Simulation summary

* BaCs2O7V2 in R-3m, #166: r2SCAN basal-plane hole effective mass 6.4 m_e
* Fe4Ir in I4/m, #87: r2SCAN ΔEf -0.13 eV atom⁻¹